Calculated properties

Ir(cyclo[C(CH2CH2)CHCHCHCH]) adsorbed on Ir(100) | r2SCAN+rVV10//rev-vdW-DF2 (remark: the same calculation in rev-vdW-DF2 missed its lab check; an adsorbate's ring lies on the surface, and has nearly left its metal) | formation energy (against Ir(s), CH4(g) and H2(g)) 5.44 eV